Q: What does HSE06 hybrid DFT give for GaIn4As3Sb2 (Imm2) (+2.25% biaxial strain in the (010) plane)?
A: The density of states within about 0.2 eV of the Fermi level is 0.444 states/eV per atom.

Q: What does r2SCAN meta-GGA give for Mn5TiGe2 (P-4m2) (at 12 GPa) (remark: doubtful)?
A: The lattice constant a is 4.597 Å, the lattice constant c is 4.473 Å, the density is 8.220 g/cm³, the mean distance to the nearest neighbour is 2.316 Å and the mean distance from the Mn site to its first shell of neighbours is 2.630 Å.

Task: estimate the DFT (PBEsol) result for MnRbTe2 (I-4m2).
Answer: energy of formation -0.38 eV/atom

Task: estimate the DFT (PBEsol) result for Mn2Fe3In4 (P-3m1) (at 12 GPa).
Answer: volume 14.2 Å³/atom

Task: estimate the DFT-LDA result for Ga2NiBa (Cmcm) (+1.12% shear strain between [001] and [010]).
Answer: density of states within about 0.2 eV of the Fermi level 0.598 states/eV per atom

Q: What does DFT-LDA give for BiSc4S3 (I4/mmm) (+2% uniaxial strain along [110], other dimensions held)?
A: The density of states within about 0.2 eV of the Fermi level is 0.516 states/eV per atom.

Task: estimate the DFT (PBEsol) result for CaAsP (Pna21).
Answer: energy of formation -0.58 eV/atom

Q: What does HSE06+BSE give for Al2BaGeO6 (R-3)?
A: The refractive index at 589 nm with excitons is 1.837.